Calculated properties

1. C₁₄H₁₂Cl₆Si₂ (P1̄), (001)-plane biaxial strain: +1.5%, cell clamped out of plane: rVV10 (remark: doubtful) electron effective mass 2.06 m₀